DFT results

With r2SCAN+rVV10, we obtain for BaPdAs (I4_1md) an As 4p electron count per atom (filled states) of 4.2 and a centre of gravity of the occupied As 4p states with respect to the Fermi energy of -2.38 eV.
Calculations on La(OH)Se (P21/m) with r2SCAN meta-GGA yield a H 1s electron count per atom (filled states) of 0.3, a mean energy of the filled hydrogen 1s states measured from the valence band edge of -6.71 eV, a Se 4p electron count per atom (filled states) of 4.7 and a mean energy of the filled selenium 4p states measured from the valence band edge of -1.00 eV.
With r2SCAN meta-GGA, we obtain for LaCuAlGe2 (I-4m2) a La 5d electron count per atom (filled states) of 2.2, a centre of gravity of the occupied La 5d states with respect to the Fermi energy of -2.75 eV, a La 4f electron count per atom (filled states) of 0.2, a centre of gravity of the occupied La 4f states with respect to the Fermi energy of -1.62 eV, a Cu 3d electron count per atom (filled states) of 9.7 and a centre of gravity of the occupied Cu 3d states with respect to the Fermi energy of -3.43 eV.
With r2SCAN meta-GGA, we obtain for half-Heusler MgAuSn an Au 5d electron count per atom (filled states) of 9.7, a centre of gravity of the occupied Au 5d states with respect to the Fermi energy of -5.34 eV, a Sn 5s electron count per atom (filled states) of 1.7, a centre of gravity of the occupied Sn 5s states with respect to the Fermi energy of -7.39 eV, a Sn 5p electron count per atom (filled states) of 3.4 and a centre of gravity of the occupied Sn 5p states with respect to the Fermi energy of -2.86 eV.
Calculations on Zr6RuPt (I4/mmm) with r2SCAN meta-GGA yield a Zr 4d electron count per atom (filled states) of 3.1, a centre of gravity of the occupied Zr 4d states with respect to the Fermi energy of -1.63 eV, a Ru 4d electron count per atom (filled states) of 7.4, a centre of gravity of the occupied Ru 4d states with respect to the Fermi energy of -2.36 eV, a Pt 5d electron count per atom (filled states) of 8.9 and a centre of gravity of the occupied Pt 5d states with respect to the Fermi energy of -4.21 eV.
With r2SCAN meta-GGA, we obtain for Na2Cl3F6 (C2/c) a Cl 3p electron count per atom (filled states) of 4.4, a mean energy of the filled chlorine 3p states measured from the valence band edge of -2.59 eV, a F 2p electron count per atom (filled states) of 5.4 and a mean energy of the filled fluorine 2p states measured from the valence band edge of -3.35 eV.
With r2SCAN meta-GGA, we obtain for Sc6Ga2Sn (Immm) a Sn 5s electron count per atom (filled states) of 1.4, a centre of gravity of the occupied Sn 5s states with respect to the Fermi energy of -7.88 eV, a Sn 5p electron count per atom (filled states) of 3.4 and a centre of gravity of the occupied Sn 5p states with respect to the Fermi energy of -2.62 eV.
With r2SCAN meta-GGA, we obtain for FePt9Zn2 (P4/mmm) a Fe 3d electron count per atom (filled states) of 6.4, a centre of gravity of the occupied Fe 3d states with respect to the Fermi energy of -4.12 eV, a Pt 5d electron count per atom (filled states) of 9.0, a centre of gravity of the occupied Pt 5d states with respect to the Fermi energy of -3.48 eV, a Zn 3d electron count per atom (filled states) of 10 and a centre of gravity of the occupied Zn 3d states with respect to the Fermi energy of -7.15 eV.
With r2SCAN+rVV10, we obtain for Rb2Hg3Sn2S8 (P2_1/c) a Rb 4p electron count per atom (filled states) of 6.0, a mean energy of the filled rubidium 4p states measured from the valence band edge of -9.66 eV, a Hg 5d electron count per atom (filled states) of 9.9, a mean energy of the filled mercury 5d states measured from the valence band edge of -6.11 eV, a Sn 5s electron count per atom (filled states) of 1.2 and a mean energy of the filled tin 5s states measured from the valence band edge of -8.11 eV.
Calculations on EuAu2(SO4)4 (C2/m) with r2SCAN meta-GGA yield a Eu 5d electron count per atom (filled states) of 0.9, a centre of gravity of the occupied Eu 5d states with respect to the Fermi energy of -6.56 eV, a Eu 4f electron count per atom (filled states) of 6.5, a centre of gravity of the occupied Eu 4f states with respect to the Fermi energy of -0.82 eV, an Au 5d electron count per atom (filled states) of 9.0 and a centre of gravity of the occupied Au 5d states with respect to the Fermi energy of -4.73 eV.
With r2SCAN meta-GGA, we obtain for V2CrIr9 (P4/mmm) a V 3d electron count per atom (filled states) of 3.8, a centre of gravity of the occupied V 3d states with respect to the Fermi energy of -2.64 eV, a Cr 3d electron count per atom (filled states) of 5.0, a centre of gravity of the occupied Cr 3d states with respect to the Fermi energy of -2.43 eV, an Ir 5d electron count per atom (filled states) of 7.9 and a centre of gravity of the occupied Ir 5d states with respect to the Fermi energy of -3.72 eV.
Calculations on Zr2TiN3 (I4/mmm) with r2SCAN meta-GGA yield a Zr 4d electron count per atom (filled states) of 2.4, a centre of gravity of the occupied Zr 4d states with respect to the Fermi energy of -4.60 eV, a Ti 3d electron count per atom (filled states) of 2.5, a centre of gravity of the occupied Ti 3d states with respect to the Fermi energy of -3.23 eV, a N 2p electron count per atom (filled states) of 4.2 and a centre of gravity of the occupied N 2p states with respect to the Fermi energy of -5.32 eV.
With r2SCAN+rVV10, we obtain for TlCuPuSe2S (P21/m) a Pu 5f electron count per atom (filled states) of 5.1, a centre of gravity of the occupied Pu 5f states with respect to the Fermi energy of -1.54 eV, a Se 4p electron count per atom (filled states) of 4.5, a centre of gravity of the occupied Se 4p states with respect to the Fermi energy of -2.80 eV, a S 3p electron count per atom (filled states) of 4.4 and a centre of gravity of the occupied S 3p states with respect to the Fermi energy of -2.92 eV.
Calculations on Na5PS4F2 (Amm2) with r2SCAN meta-GGA yield a P 3p electron count per atom (filled states) of 1.7, a mean energy of the filled phosphorus 3p states measured from the valence band edge of -4.65 eV, a S 3p electron count per atom (filled states) of 4.8, a mean energy of the filled sulfur 3p states measured from the valence band edge of -1.88 eV, a F 2p electron count per atom (filled states) of 5.8 and a mean energy of the filled fluorine 2p states measured from the valence band edge of -3.96 eV.
With r2SCAN meta-GGA, we obtain for Rb2Mg2TeO6 (C2/m) a Rb 4p electron count per atom (filled states) of 6.0, a mean energy of the filled rubidium 4p states measured from the valence band edge of -9.61 eV, a Te 5s electron count per atom (filled states) of 0.7, a mean energy of the filled tellurium 5s states measured from the valence band edge of -8.51 eV, a Te 5p electron count per atom (filled states) of 1.3 and a mean energy of the filled tellurium 5p states measured from the valence band edge of -4.54 eV.
With r2SCAN+U, we obtain for NaCaFeF6 (P321) a Fe 3d electron count per atom (filled states) of 5.5, a mean energy of the filled iron 3d states measured from the valence band edge of -4.95 eV, a F 2p electron count per atom (filled states) of 5.7 and a mean energy of the filled fluorine 2p states measured from the valence band edge of -1.97 eV.